PBEsol predicts that Cd3Ni2 (P-3m1) (on the lattice of Pd2Cd3) has a density of states within about 0.2 eV of the Fermi energy of 0.639 states/eV per atom.
HSE06 gives TbY2Si6 (R-3m) (remark: not the ground state) a density of states within about 0.2 eV of the Fermi energy of 0.526 states/eV per atom, a spin polarisation near the Fermi level of 0.90 % and a maximum atom-resolved spin moment of 6.060 Bohr magnetons.
optB88-vdW gives MoV2C2 (R-3m) a density of states within about 0.2 eV of the Fermi energy of 0.764 states/eV per atom.
HSE06 predicts that RhCo2Sn (P4/mmm) has a density of states within about 0.2 eV of the Fermi energy of 0.333 states/eV per atom, a spin polarisation near the Fermi level of -16.32 %, a C11 of 51.63 GPa, a C12 of 268.1 GPa, a C13 of 118.3 GPa and a C33 of 50.65 GPa.
HSEsol predicts that AuPrSn (P6_3mc) (on the lattice of PrAuGe) has a density of states within about 0.2 eV of the Fermi energy of 0.136 states/eV per atom, a spin polarisation near the Fermi level of 60.69 % and a maximum atom-resolved spin moment of 1.994 Bohr magnetons.
HSE06 gives AsLa2Se (R-3m) a density of states within about 0.2 eV of the Fermi energy of 0.338 states/eV per atom and a mean carrier speed at the Fermi energy of 7.499 10⁵ m/s.
PBEsol predicts that Cr2FeMo (Fm-3m) (remark: not the ground state) has a density of states within about 0.2 eV of the Fermi energy of 1.219 states/eV per atom, a spin polarisation near the Fermi level of 51.17 %, a shear modulus (VRH average) of 105.3 GPa, an E_VRH of 276.6 GPa, a C11 of 363.6 GPa and a C12 of 188.9 GPa.
optB86b-vdW predicts that La2MnFeO6 (R-3) has a density of states within about 0.2 eV of the Fermi energy of 0.324 states/eV per atom, a spin polarisation near the Fermi level of -99.99 % and a maximum atom-resolved spin moment of 3.459 Bohr magnetons.
LDA gives Al2CaMgPt2 (P-3m1) a density of states within about 0.2 eV of the Fermi energy of 0.397 states/eV per atom.
r²SCAN predicts that cubic perovskite BaMoO3 (Pm-3m) (+1.2% biaxial strain in the (001) plane) has a density of states within about 0.2 eV of the Fermi energy of 0.393 states/eV per atom, an E(ε) − E(0) of 3.382 meV/atom and a mean in-plane normal stress in the tension-positive convention of 3.731 GPa.
rVV10 predicts that Mg3CuGa3Ge2 (P-62m) has a density of states within about 0.2 eV of the Fermi energy of 0.352 states/eV per atom.
WC gives CaLaAuGa (F-43m) a density of states within about 0.2 eV of the Fermi energy of 0.673 states/eV per atom and a mean carrier speed at the Fermi energy of 4.537 10⁵ m/s.
PBEsol predicts that ordered Sn0.5Ge0.5C3 (P3m1) has a density of states within about 0.2 eV of the Fermi energy of 0.221 states/eV per atom.
SCAN predicts that titanium(IV) selenide (P4_2/mnm) has a density of states within about 0.2 eV of the Fermi energy of 0.131 states/eV per atom.
r²SCAN gives SnCGe2 (P-4m2) (on the lattice of SnSiGe2) a density of states within about 0.2 eV of the Fermi energy of 0.450 states/eV per atom.
optB88-vdW predicts that Cd2Ag3 (Immm) (-4.5% uniaxial strain along [001]) has a density of states within about 0.2 eV of the Fermi energy of 0.279 states/eV per atom, an E(ε) − E(0) of 8.928 meV/atom and a uniaxial stress (tension positive) of -3.870 GPa.
MS-B86bl gives TiN (F-43m) a density of states within about 0.2 eV of the Fermi energy of 0.384 states/eV per atom, a mean carrier speed at the Fermi energy of 5.561 10⁵ m/s and an energy relative to the rock-salt phase of 314.9 meV/atom.
HSE06 gives IrNbTa2 (P4/mmm) a density of states within about 0.2 eV of the Fermi energy of 0.469 states/eV per atom and a mean carrier speed at the Fermi energy of 5.165 10⁵ m/s.
HSE03 predicts that Ti2CAs (P63/mmc) has a density of states within about 0.2 eV of the Fermi energy of 0.558 states/eV per atom.
HSE12 predicts that RhTa (P4/mmm) has a density of states within about 0.2 eV of the Fermi energy of 0.598 states/eV per atom and a mean carrier speed at the Fermi energy of 7.573 10⁵ m/s.
PBEsol predicts that HfZnZr (P6_3/mmc) (on the lattice of HfZrAl) has a density of states within about 0.2 eV of the Fermi energy of 1.295 states/eV per atom, an isotropically averaged Drude plasma energy of 3.744 eV, an in-plane Drude plasma frequency of 3.402 eV, a c-axis Drude plasma frequency of 4.347 eV, a direction-averaged ρλ of 11.14 10⁻¹⁶ Ω m² and a basal-plane resistivity scaling figure of merit (ρ_0λ) of 13.11 10⁻¹⁶ Ω m².
SOGGA11 gives N2SSc3 (Immm) a density of states within about 0.2 eV of the Fermi energy of 0.228 states/eV per atom.
PBEsol gives Ca2Pd2Si (Immm) (remark: doubtful) a density of states within about 0.2 eV of the Fermi energy of 0.499 states/eV per atom.
optB88-vdW predicts that Ag2AlGeSr (Imm2) has a density of states within about 0.2 eV of the Fermi energy of 0.396 states/eV per atom.
HSE06 gives NSZr2 (P6_3/mmc) a density of states within about 0.2 eV of the Fermi energy of 0.337 states/eV per atom.
GAM predicts that Cu3Au-type Pt3V (-3% uniaxial strain along [001]) has a density of states within about 0.2 eV of the Fermi energy of 1.213 states/eV per atom, a mean carrier speed at the Fermi energy of 2.235 10⁵ m/s, a spin polarisation near the Fermi level of 75.99 %, a maximum atom-resolved spin moment of 1.569 Bohr magnetons, an E(ε) − E(0) of 8.179 meV/atom and a uniaxial stress (tension positive) of -5.402 GPa. In the lab, unstrained Pt3V (phase not stated) shows an ordered moment of 1 μB (for V, 1.7 K, atomically ordered).
r²SCAN predicts that Hf2NZn (P6_3/mmc) (at 4.5 GPa) has a density of states within about 0.2 eV of the Fermi energy of 0.372 states/eV per atom.
LDA (VWN) predicts that LaPt4Pd (F-43m) has a density of states within about 0.2 eV of the Fermi energy of 0.596 states/eV per atom.
PBEsol predicts that In2La3 (I4/mmm) has a density of states within about 0.2 eV of the Fermi energy of 1.240 states/eV per atom, a C11 of 39.36 GPa, a C12 of 51.73 GPa, a C13 of 36.34 GPa, a C33 of 37.51 GPa and a C44 of 17.05 GPa.
LDA predicts that N2VW (Pmm2) has a density of states within about 0.2 eV of the Fermi energy of 0.447 states/eV per atom, a mean carrier speed at the Fermi energy of 4.032 10⁵ m/s, a shear modulus (VRH average) of 258.0 GPa, an E_VRH of 638.9 GPa, a polycrystalline Poisson's ratio ν (Hill average) of 0.238 and a speed of sound (longitudinal, polycrystalline) of 7.924 km/s.
TM gives AgAlMo2Ru4 (R-3m) (-2.4% uniaxial strain along [0001]) a density of states within about 0.2 eV of the Fermi energy of 0.326 states/eV per atom, an E(ε) − E(0) of 9.214 meV/atom and a uniaxial stress (tension positive) of -8.716 GPa.
LDA predicts that F6IrNa (R-3m) has a density of states within about 0.2 eV of the Fermi energy of 0.783 states/eV per atom, a spin polarisation near the Fermi level of -98.18 % and a maximum atom-resolved spin moment of 1.136 Bohr magnetons.